Calculated properties

When monoclinic Ag2ZnSiO4 (space group Pc) is calculated with HLE16, the calculated largest eigenvalue gap in the neighborhood of the Fermi level is 2.813 eV and the calculated highest occupied to lowest unoccupied eigenvalue gap is 2.813 eV.